DFT results

At the ωB97M-V//r2SCAN+rVV10 level, hydridodimethylaluminium adsorbed on a-SiO₂ with a surface OH coverage of 4.1 per nm² (1.45 nm² supercell) (remark: not checked against measurements; one patch of a glass that a learned potential made; the slab has a lower form) shows an adsorption energy of the intact molecule, negative when bound of -1.26 eV.